Simulation summary

added Mg atom in a-CaMgSi2O6, q = 0, average of the lowest-energy sites of the cells by DD-PBE0 on r2SCAN geometries (remark: not checked against measurements; a learned potential made the glass) => solution energy relative to a free Mg atom -1.62 eV
gaseous BMe(OH)2, name: dihydroxy(methyl)borane by binary-encounter-Bethe (BEB) theory on G0W0 levels//ωB97X-D3(BJ) (remark: not checked against measurements) => total ionisation cross section σ_ion for 15 eV electrons 0.534 Å², total ionisation cross section σ_ion for 20 eV electrons 2.29 Å², total ionisation cross section σ_ion for 30 eV electrons 5.13 Å², total ionisation cross section σ_ion for 50 eV electrons 7.75 Å², total ionisation cross section σ_ion for 70 eV electrons 8.53 Å², total ionisation cross section σ_ion for 100 eV electrons 8.58 Å²
reaction of MoO2BrI with HI to form MoO2I2 and HBr in the gas phase by transition-state theory with Eckart tunneling on ωB97M-V//ωB97X-D3(BJ) (remark: this method missed its lab check on rates) => log₁₀ of the rate coefficient in cm³ molecule⁻¹ s⁻¹ at 100 °C in the high-pressure limit -22.7, log₁₀ of the rate coefficient in cm³ molecule⁻¹ s⁻¹ at 200 °C in the high-pressure limit -20.8, log₁₀ of the rate coefficient in cm³ molecule⁻¹ s⁻¹ at 300 °C in the high-pressure limit -19.5, log₁₀ of the rate coefficient in cm³ molecule⁻¹ s⁻¹ at 400 °C in the high-pressure limit -18.6
W on Hf's site near the interface of amorphous HfO2 on monolayer WSe2, 5.9 Å into the amorphous HfO2 from interface 1, at a site bonded to 7 O by HSE06+D3(BJ) (remark: one site in one model) => total spin magnetic moment (q = +1) 1 μB, d_min of the W atom (bond to O, q = +1) 1.983 Å, IAO charge on the tungsten atom (q = +1) 1.87 e, maximum Hirshfeld spin moment on a single atom (W), charge state +1 0.77 μB
the aqueous cleavage of the Si-C bond of Si(OH)3-CH3 (a cluster model of a low-k organosilicate) by HF, 4 further explicit waters, etchant at 1 mol/L, a second alternative to the lowest path found, dissociative path by r2SCAN-D4/SMD//B3LYP-D4 (remark: this method missed its lab check; rough, as a constrained structure stands in for a saddle) => Gibbs energy of activation at 25 °C taken as the largest increase from the reactants or any preceding minimum 159.8 kJ mol⁻¹
GaN(0001) with 75% of a monolayer of Cl, counted per top Ga atom, one impact of a neutral 25 eV Ar atom, normal incidence, aimed 0.1 Å from the highest Ga atom, on a line passing 1.78 Å from Cl 1.8 Å above the top and 1.85 Å from Cl 1.8 Å above the top, slab at 0 K, at the moment of greatest force on the projectile by r2SCAN molecular dynamics (remark: the total energy wasn't well conserved; one trajectory, not a mean) => kinetic energy (KE) of the impinging particle 5.69 eV
outward B diffusion at Mo(100), B areal density 1.3 nm⁻², from the energetically preferred site 2.15–4.3 Å below the surface to that in the top 2.15 Å by RPBE on rescaled rev-vdW-DF2 geometries (remark: not checked against measurements; not the effective barrier, as the route passes a lower minimum that would trap the atom) => saddle-point energy relative to the initial site, ZPE not included 1.41 eV
α-Al2O3 (space group R-3c), Al-site Mn, μ_tot(q = +1) = 3 μB, μ_tot(q = 0) = 4 μB by HISS (remark: a lower electronic state was found; such values missed their lab check) => vertical emission energy for radiative capture of an electron by the defect in charge state +1 4.95 eV, vertical excitation energy from the defect level to the CBM, initial charge state 0 8.07 eV, vertical emission energy for radiative capture of a hole by the defect in charge state 0 1.37 eV, E_abs for hole photoemission to the valence band from q = +1 (vertical) 4.50 eV
amorphous In-Ga mixed oxide with a molar In-to-Ga ratio of 1:5, O atom (bonded to 1 In and 2 Ga; 3.09 Å from the defect) at an O vacancy holding one H (charge -1; as H on metal; the missing O was bonded to 1 In and 2 Ga; nearest metals In at 1.8 Å, Ga at 2.0 Å, Ga at 2.2 Å, Ga at 3.3 Å and Ga at 3.5 Å) by HSE06 on r2SCAN geometries (remark: such values missed their lab check; a learned potential made the glass; metals trap two of the electrons, and in HSE06 such forms are almost never as stable as charge +1) => ¹⁷O NMR quadrupolar coupling parameter C_Q 4.35 MHz
MgZnSe2 (space group P-4m2), Mg-site Pb, alloy with an ordered atomic arrangement by HSE06 => ZPL of the conduction-band-to-defect transition (initial charge state +1) 1.72 eV, structural relaxation energy after a defect of charge +1 captures an electron 0.35 eV, mean phonon energy ħω for electron capture at q = +1 25 meV, HR factor S, lower limit (e⁻ capture, charge state +1) 14.4, classical activation energy for non-radiative electron capture by a centre of charge +1 1.32 eV, peak emission energy Eem for electron capture at charge +1 (if radiative) 1.36 eV
AlGaS2Se monolayer (α-In2Se3 type, S-Al-Se-Ga-S bottom to top), polar form taken as the one with the 4-coordinated metal below, here a different polar stacking, AbBaC, on its own optimized lattice by PBEsol (remark: not checked against measurements) => ΔE relative to the polar phase -14.95 meV per 5-atom cell
bare A face of GaAs(111) reconstructed with 2×2 periodicity, reaction PH3(g) → PH2* + H* (dissociative adsorption; PH2 goes to the Ga atom and H to the As atom) at two bonded surface atoms (bare Ga and bare As), cell cross-section 1.66 nm² parallel to the surface by r2SCAN+rVV10 => transition-state interatomic distance of the P–Ga bond made in the reaction 2.39 Å, transition-state interatomic distance of the H–As bond made in the reaction 1.74 Å, R(P-H) in the transition-state geometry, bond broken 1.80 Å, lower bound on the size of the imaginary frequency along the reaction coordinate at the TS 798 cm^-1
AlClI2* → AlClI* + I* step on a θ-CuAl2(101) slab with mixed Al/Cu termination by harmonic transition-state theory on rev-vdW-DF2 (remark: this method missed its lab check on barriers) => log10 of the rate constant of the forward reaction in s⁻¹ at 200 °C 12.3, log10 of the rate constant of the forward reaction in s⁻¹ at 300 °C 12.3, log10 of the rate constant of the forward reaction in s⁻¹ at 400 °C 12.3, log10 kb (s⁻¹ per site, unit coverages) at 300 °C 11.4, log₁₀ of the surface reaction probability per collision from the gas phase at 300 °C 0.0
HfZrO4 (space group Pc), Hf-site La paired with Zr-site La, polar orthorhombic phase, Hf and Zr in alternate (001) planes, charge -1, spin 1/2, about C1 symmetry, nucleus: O with 2 Hf at 2.07 to 2.11 Å and 1 Zr at 2.16 Å, 2.68 Å from the atom with the most spin by DD-PBE0 on HSE06 geometries (remark: this charge is never the stable one; the defect's images may have set the spin's place) => isotropic ¹⁷O hyperfine constant A_iso -5.86 MHz, ¹⁷O anisotropic hfi parameter (A∥ − a)/2 -6.64 MHz, ¹⁷O quadrupole coupling constant 1.09 MHz, local spin population from Voronoi analysis 0.037 electrons
Pt(MeCp)Me3 adsorbed on bare Si(100), with buckled dimers (p(2×2)), non-dissociative adsorption, θ = 0.85 nm⁻² by HSE06-D3//r2SCAN+rVV10 (remark: the same calculation in r2SCAN+rVV10 missed its lab check; partly dissociated, with a bond stretched by over 18%; at best metastable, as a reacted form is lower in r2SCAN+rVV10) => E_ads (negative for stable adsorption) -3.14 eV
h-BN, antisite B on the N sublattice paired with N-site C, +3 charge state, lattice parameters fixed at experimental values by r2SCAN (remark: such values missed their lab check) => N 1s XPS binding energy shift from the pristine host (initial-state approximation, one atom 3.9 Å away from the defect center) 2.12 eV
amorphous Ga-Zn mixed oxide with a molar Ga-to-Zn ratio of 1:2, O atom (of a hydroxyl; neighbours Zn at 2.00 Å (which has 4 O), Zn at 2.05 Å (4 O), Zn at 2.34 Å (5 O); H at 0.981 Å; 0.98 Å from the defect) at interstitial H (charge +1; as a hydroxyl; nearest metals Zn at 2.3 Å, Zn at 2.4 Å, Ga at 2.6 Å, Zn at 2.7 Å and Zn at 3.1 Å), 1 eV line broadening, absolute energy scale set by the measured peak of ZnO by LAK with a full core hole on r2SCAN geometries (remark: such values missed their lab check; a learned potential made the glass; includes a lasting rearrangement of the glass) => photon energy at which the O K-edge absorption cross section first reaches 0.25 Mb 533.62 eV, O K-edge absorption centroid position in the 528–548 eV window 539.33 eV, O K-edge XANES peak energy (peak 1 of 3) 536.7 eV, energy of the 2nd of 3 peaks in the O K-edge XANES 539.0 eV, E_peak (O K-edge absorption, peak 3 of 3) 546.4 eV
Si2Cl6 adsorbed on Mo/Si-terminated tetragonal MoSi2(110) by r2SCAN+rVV10//rev-vdW-DF2 (remark: the same calculation in rev-vdW-DF2 missed its lab check) => adsorption energy (negative values indicate binding) -1.96 eV, formation energy (gas-phase references: HCl, SiH4, H2) -6.88 eV
TiAlN2 (space group I4_1/amd), one P atom captured by the N monovacancy, P in a N vacancy surrounded by 3 Al and 3 Ti, vacancy creation included, P supplied by PH3 decomposition to H2, removed N to pure N by PBEsol on rescaled r2SCAN geometries (remark: not checked against measurements) => energy of solution ΔE_sol (ZPE not included) 5.19 eV, dissolution energy with r2SCAN zero-point correction 5.05 eV
W (space group Im-3m), scandium replacing tungsten at the 71-degree mixed (1/2)⟨111⟩ dislocation, b = 1/2⟨111⟩, ξ ∥ ⟨111⟩, (110) glide plane, defect repeated periodically every 8.2 Å along the line by PBEsol => nearest-neighbor distance of Sc in the bulk 2.77 Å, Löwdin charge of Sc in the bulk 0.16 e
α-cristobalite SiO2(101) slab with single (Q3) silanols at a coverage of 4.9 nm⁻², C atom (bonded to 3 H and C; one of 10 alike) of intact adsorbed bis(N,N'-diisopropylacetamidinato)magnesium, surface coverage 0.61 nm⁻² by r2SCAN ΔSCF on r2SCAN+rVV10 geometries (remark: not checked against measurements; at best metastable, as a reacted form is lower) => core-level C 1s binding-energy shift (relative to C bonded to 3 H and C in gaseous Mg(iPr-amd)2, a mean over 10 such atoms) -0.04 eV, initial-state part of the C 1s shift (relative to C bonded to 3 H and C in gaseous Mg(iPr-amd)2, a mean over 10 such atoms) 0.49 eV, final-state (screening) part of the C 1s shift (relative to C bonded to 3 H and C in gaseous Mg(iPr-amd)2, a mean over 10 such atoms) -0.53 eV
reaction Ir(cod)(Cp)* → Ir(cyclo[CCH2CH2CHCHCH2CH2CH])(Cp)* + H* on Ir(211) precovered with 7.7 NH per nm², 1.82 nm² cell, cod: 1,5-cyclooctadiene by harmonic transition-state theory on rev-vdW-DF2 (remark: this method missed its lab check on clean surfaces' barriers; an adsorbate's ring lies on the surface, and has nearly left its metal; may be too fast, as any rise to the separated fragments isn't counted) => log10 of the rate constant of the forward reaction in s⁻¹ at 200 °C 4.4, log10 of the rate constant of the forward reaction in s⁻¹ at 300 °C 6.2, log10 of the rate constant of the forward reaction in s⁻¹ at 400 °C 7.4
gas-phase ion-pair formation e⁻ + BMe2(Me-amd) → BMe2⁺ + Me-amd⁻ + e⁻, Me-amd: N,N'-dimethylacetamidinato by r2SCAN-D4//ωB97X-D3(BJ) (remark: not checked against measurements) => minimum energy thermochemically required for the reaction at 0 K 9.30 eV
amorphous In-Ga mixed oxide with a molar In-to-Ga ratio of 1:1, In atom (neighbours O at 2.10, 2.12, 2.18, 2.24, 2.26 and 2.44 Å; nearest metal Ga at 3.06 Å; 4.8 Å from the defect) at an O vacancy with one H 3.2 Å away (charge 0; as H on metal; the missing O was bonded to 1 In and 2 Ga; the metals nearest to the vacant site are In at 1.6 Å, Ga at 2.0 Å, Ga at 2.7 Å, Ga at 3.5 Å and In at 3.7 Å) by LAK on r2SCAN geometries (remark: not checked against measurements; a learned potential made the glass; the isotropic part lacks core polarization; this form is never the stable one in HSE06) => isotropic hyperfine interaction with the indium-115 nucleus 39.2 MHz, ¹¹⁵In hyperfine coupling tensor principal component (smallest in magnitude) 36.5 MHz, second-strongest principal hyperfine coupling to the indium-115 nucleus 37.2 MHz, largest-magnitude eigenvalue of the In-115 hyperfine matrix 43.8 MHz